According to HSE06, Sc$_2$Cd$_3$Ge$_3$O$_{12}$ (space group #230) has a calculated least direct gap of 4.22 eV.
According to r²SCAN, AuPt$_6$Ni$_3$B (space group #63) has a largest atomic moment of 1.03 μB, a magnetisation of 0.00 T, a size of the spin polarisation at Fermi level of 0.00 % and a lead of parallel spins over the best other order of -5.5 meV per magnetic atom.
According to HSE06, Ga2AlSe2S2 (space group Pnnm) has a calculated band gap of 2.51 eV.
At the r²SCAN level, VTi$_{35}$Hf$_{11}$Si (space group #6) shows a volume of 18.3 Å³/atom.
According to r2SCAN+U, V$_4$In$_3$NiO$_{16}$ (space group #2) has a density of 4.61 g/cm³ and an energy above competing phases of 44 meV/atom.
According to r²SCAN, Fe3PtC (space group Pm-3m) has a net magnetic moment of 1.75 μB/atom.
At the GW (G0W0 from r2SCAN) level, Bi$_2$Mg$_5$Te$_2$ (space group #115) (start: r²SCAN) shows a calculated band gap of 2.03 eV.
At the PBEsol level, ordered inverse spinel TiMg$_2$O$_4$ shows a calculated least direct gap of 3.53 eV.
According to RPBE, a (10$\bar{1}$4)-oriented ScYSb$_2$ surface (space group #166) (slab: large) has an adsorption energy of H by RPBE of 0.77 eV, an adsorption energy of CO by RPBE of -0.53 eV and an adsorption energy of H less that of CO by RPBE of 1.30 eV.
According to r2SCAN+rVV10, mohite (SnCu$_2$S$_3$) has a net magnetic moment of 0.00 μB/atom.
At the r²SCAN level, a (110)-oriented CoFeB$_8$ surface (space group #115) shows a surface energy of 0.69 J/m2.
At the HSE06 level, V$_7$TiAg$_7$GdO$_8$F$_{32}$ (space group #1) shows a calculated band gap of 1.89 eV.
According to the study of doping limits (r2SCAN, against HSE06's band edges), CdMgS$_2$ (space group #115) has a n-type doping limit below the conduction-band bottom of -0.44 eV, a p-type doping limit above the valence-band top of 0.28 eV and a lower doping limit of -0.44 eV.
At the r2SCAN+U+rVV10 level, CuSeO$_4$ (space group #2) shows a density of 4.78 g/cm³ and an energy above competing phases of 35 meV/atom.
According to HSE06, GeSi$_2$O$_6$ (space group #62) has a calculated least direct gap of 6.00 eV.
According to r2SCAN+rVV10, Ga$_2$Rb$_2$Se$_3$ (space group #12) has a volume of 29.4 Å³/atom.